Calculated properties

Sr3Fe3NbSi2O14 (P321) | r2SCAN+U shifted to the HSE06 gap | lowest photon energy with direct absorption coefficient α_dir ≥ 1 μm⁻¹ 4.35 eV | theoretical absorption edge offset above E_g 0.28 eV | lowest photon energy with direct absorption coefficient α_dir ≥ 10 μm⁻¹ 4.67 eV | direct absorption coefficient at 589 nm 0.00 per μm | ideal solar conversion efficiency of a 0.5 micron thick PV cell without phonon-assisted absorption 0.0 %
TlPbYCl6 (P-31c, #163) | r2SCAN shifted to the HSE06 gap + SOC | lowest photon energy with direct absorption coefficient α_dir ≥ 1 μm⁻¹ 4.22 eV | theoretical absorption edge offset above E_g 0.03 eV | lowest photon energy with direct absorption coefficient α_dir ≥ 10 μm⁻¹ 4.51 eV | direct absorption coefficient at 589 nm 0.00 per μm | ideal solar conversion efficiency of a 0.5 micron thick PV cell without phonon-assisted absorption 0.0 %
CdGaF5·7H2O (P-1) | r2SCAN+rVV10 shifted to the HSE06 gap | lowest photon energy with direct absorption coefficient α_dir ≥ 1 μm⁻¹ 6.90 eV | theoretical absorption edge offset above E_g 0.26 eV | lowest photon energy with direct absorption coefficient α_dir ≥ 10 μm⁻¹ 8.57 eV | direct absorption coefficient at 589 nm 0.00 per μm | ideal solar conversion efficiency of a 0.5 micron thick PV cell without phonon-assisted absorption 0.0 %
CeCm(PO4)2 (I-4m2, #119) | r2SCAN+U shifted to the HSE06 gap | lowest photon energy with direct absorption coefficient α_dir ≥ 1 μm⁻¹ 4.90 eV | theoretical absorption edge offset above E_g 0.37 eV | lowest photon energy with direct absorption coefficient α_dir ≥ 10 μm⁻¹ 7.90 eV | direct absorption coefficient at 589 nm 0.00 per μm | ideal solar conversion efficiency of a 0.5 micron thick PV cell without phonon-assisted absorption 0.0 %
CuHPO4 (R-3, #148) | r2SCAN shifted to the HSE06 gap | lowest photon energy with direct absorption coefficient α_dir ≥ 1 μm⁻¹ 4.23 eV | theoretical absorption edge offset above E_g 0.05 eV | lowest photon energy with direct absorption coefficient α_dir ≥ 10 μm⁻¹ 4.62 eV | direct absorption coefficient at 589 nm 0.00 per μm | ideal solar conversion efficiency of a 0.5 micron thick PV cell without phonon-assisted absorption 0.0 %
NaHgCrCl6 (P-31c, #163) | r2SCAN+U+rVV10 shifted to the HSE06 gap | lowest photon energy with direct absorption coefficient α_dir ≥ 1 μm⁻¹ 3.93 eV | theoretical absorption edge offset above E_g 0.09 eV | lowest photon energy with direct absorption coefficient α_dir ≥ 10 μm⁻¹ 4.58 eV | direct absorption coefficient at 589 nm 0.00 per μm | ideal solar conversion efficiency of a 0.5 micron thick PV cell without phonon-assisted absorption 0.1 %
Pb4SnF10 (R-3m, #166) | r2SCAN shifted to the HSE06 gap | lowest photon energy with direct absorption coefficient α_dir ≥ 1 μm⁻¹ 4.67 eV | theoretical absorption edge offset above E_g 0.15 eV | lowest photon energy with direct absorption coefficient α_dir ≥ 10 μm⁻¹ 5.19 eV | direct absorption coefficient at 589 nm 0.00 per μm | ideal solar conversion efficiency of a 0.5 micron thick PV cell without phonon-assisted absorption 0.0 %
PS5Cl (P1, #1) | r2SCAN+rVV10 shifted to the HSE06 gap | lowest photon energy with direct absorption coefficient α_dir ≥ 1 μm⁻¹ 3.51 eV | theoretical absorption edge offset above E_g 0.19 eV | lowest photon energy with direct absorption coefficient α_dir ≥ 10 μm⁻¹ 3.87 eV | direct absorption coefficient at 589 nm 0.00 per μm | ideal solar conversion efficiency of a 0.5 micron thick PV cell without phonon-assisted absorption 1.1 %
ZnCrSnF6 (Cc, #9) | r2SCAN+U shifted to the HSE06 gap | lowest photon energy with direct absorption coefficient α_dir ≥ 1 μm⁻¹ 4.09 eV | theoretical absorption edge offset above E_g 0.23 eV | lowest photon energy with direct absorption coefficient α_dir ≥ 10 μm⁻¹ 5.93 eV | direct absorption coefficient at 589 nm 0.00 per μm | ideal solar conversion efficiency of a 0.5 micron thick PV cell without phonon-assisted absorption 0.0 %
Na3PbF7 (Cm, #8) | r2SCAN shifted to the HSE06 gap | lowest photon energy with direct absorption coefficient α_dir ≥ 1 μm⁻¹ 5.33 eV | theoretical absorption edge offset above E_g 0.32 eV | lowest photon energy with direct absorption coefficient α_dir ≥ 10 μm⁻¹ 5.79 eV | direct absorption coefficient at 589 nm 0.00 per μm | ideal solar conversion efficiency of a 0.5 micron thick PV cell without phonon-assisted absorption 0.0 %
NaInSn2Br6 (P1, #1) | r2SCAN+rVV10 shifted to the HSE06 gap | lowest photon energy with direct absorption coefficient α_dir ≥ 1 μm⁻¹ 3.28 eV | theoretical absorption edge offset above E_g 0.13 eV | lowest photon energy with direct absorption coefficient α_dir ≥ 10 μm⁻¹ 3.58 eV | direct absorption coefficient at 589 nm 0.00 per μm | ideal solar conversion efficiency of a 0.5 micron thick PV cell without phonon-assisted absorption 2.3 %
Pm6UO12 (R-3, #148) | r2SCAN shifted to the HSE06 gap (remark: 4f levels left out) | lowest photon energy with direct absorption coefficient α_dir ≥ 1 μm⁻¹ 4.35 eV | theoretical absorption edge offset above E_g 0.77 eV | lowest photon energy with direct absorption coefficient α_dir ≥ 10 μm⁻¹ 4.96 eV | direct absorption coefficient at 589 nm 0.00 per μm | ideal solar conversion efficiency of a 0.5 micron thick PV cell without phonon-assisted absorption 0.2 %
Ba2CeF8 (C2/m, #12) | r2SCAN shifted to the HSE06 gap | lowest photon energy with direct absorption coefficient α_dir ≥ 1 μm⁻¹ 4.17 eV | theoretical absorption edge offset above E_g 0.12 eV | lowest photon energy with direct absorption coefficient α_dir ≥ 10 μm⁻¹ 4.38 eV | direct absorption coefficient at 589 nm 0.00 per μm | ideal solar conversion efficiency of a 0.5 micron thick PV cell without phonon-assisted absorption 0.0 %
RbTlGeO3 (P-1, #2) | r2SCAN shifted to the HSE06 gap | lowest photon energy with direct absorption coefficient α_dir ≥ 1 μm⁻¹ 4.18 eV | theoretical absorption edge offset above E_g 0.37 eV | lowest photon energy with direct absorption coefficient α_dir ≥ 10 μm⁻¹ 4.54 eV | direct absorption coefficient at 589 nm 0.00 per μm | ideal solar conversion efficiency of a 0.5 micron thick PV cell without phonon-assisted absorption 0.0 %
Ca2CrO4 (Pna21, #33) | r2SCAN+U shifted to the HSE06 gap | lowest photon energy with direct absorption coefficient α_dir ≥ 1 μm⁻¹ 3.71 eV | theoretical absorption edge offset above E_g 0.24 eV | lowest photon energy with direct absorption coefficient α_dir ≥ 10 μm⁻¹ 4.07 eV | direct absorption coefficient at 589 nm 0.00 per μm | ideal solar conversion efficiency of a 0.5 micron thick PV cell without phonon-assisted absorption 0.5 %
Li4NiGeO6 (C2, #5) | r2SCAN+U shifted to the HSE06 gap | lowest photon energy with direct absorption coefficient α_dir ≥ 1 μm⁻¹ 3.56 eV | theoretical absorption edge offset above E_g 0.37 eV | lowest photon energy with direct absorption coefficient α_dir ≥ 10 μm⁻¹ 3.62 eV | direct absorption coefficient at 589 nm 0.00 per μm | ideal solar conversion efficiency of a 0.5 micron thick PV cell without phonon-assisted absorption 0.9 %